First-principles data

We ran HSE06 (relaxed in HSE06) on a single N-for-O substitution in amorphous-phase InGaZnO4 (at an O site originally bonded to Ga at 1.83 Å, In at 2.11 Å, In at 2.18 Å, In at 2.27 Å) (remark: a learned potential made the glass; not checked against measurements, and a related check on crystals missed; the RPA puts such levels lower in energy; one site in one model) and found that its (−/+) transition level below the conduction band is 0.94 eV.